r2SCAN+rVV10 run on orthorhombic TcLi2Cl6 in Cmmm finished: net magnetic moment μ = 0.3 μ_B/atom
PBE run on cubic ZnPbCs2F6 in Fm-3m finished: net magnetic moment μ = 0.0 μ_B/atom
r²SCAN run on monoclinic Ni2Na3O5 in C2/m finished: net magnetic moment μ = 0.1 μ_B/atom
r2SCAN+rVV10 run on tetragonal Ba2SbH in P4/nmm finished: net magnetic moment μ = 0.0 μ_B/atom